First-principles data

tetragonal Al2PAs [P-4m2] (+2% biaxial strain in the (001) plane, other dimensions held) was studied in PBEsol, where its avg. NN distance rNN equals 2.431 Å, its d_min(As–first shell) equals 2.473 Å and its d_max from As to its first coordination shell equals 2.473 Å. Within PBEsol, trigonal zirconium niobium carbide (ZrNb2C3) [P-3m1] is found to have a mean atomic volume of 11.5 Å3/atom. CrB-type CaSi (at 6 GPa) was studied in PBEsol, where its electron-phonon coupling parameter equals 0.240 and its electron mean free path (EMFP) at 300 K equals 9.102 nm. trigonal cesium rubidium iodide (Cs2RbI3) [P-3m1] was studied in PET-OMAD-S (machine-learned potential), where its vt (polycrystal) equals 1.332 km/s and its Debye temperature (elastic) equals 124.4 K. Within PBEsol, tetragonal Pt-Al-Cu compound PtAlCu2 [I-4m2] is found to have a bulk elastic modulus of 187 GPa. fluorite-type CoSi2 [Fm-3m] (at 4 GPa) was studied in r2SCAN, where its electron-phonon coupling parameter equals 0.374 and its electron mean free path (EMFP) at 300 K equals 11.71 nm. Al3P2N [Imm2] was studied in PET-MAD-S 1.6 (machine-learned potential) (remark: without LO-TO splitting), where its highest Γ-point phonon frequency equals 658 1/cm. cubic Ta-W-Mo-Ir compound TaWMoIr [F-43m] was studied in WC, where its DOS within ~0.2 eV of EF equals 1.016 states/eV per atom and its average Fermi velocity equals 3.662 10⁵ m/s.